Simulation summary

DFT-PBEsol predicts that BaSr2Hf3O9 (P4/mmm, no. 123) has a volume of 14.0 Å³/atom.
WC gives Al2BP3 (P3m1, no. 156) (+3% uniaxial strain along [0001]) a volume of 17.8 Å³/atom.
DFT (LDA) predicts that TiTaNb2 (F-43m, no. 216) has a volume of 16.8 Å³/atom.
DFT-PBEsol predicts that Cd2SnSiBi4 (I-4, no. 82) has a volume of 35.2 Å³/atom.